First-principles data

We ran LDA on the (110) surface of CoPt3 (Pmmm) (4.4 Å film) (remark: doubtful) and found that its density of states within about 0.2 eV of the Fermi level is 1.665 states/eV per atom and its spin polarisation near the Fermi level is -34.65 %.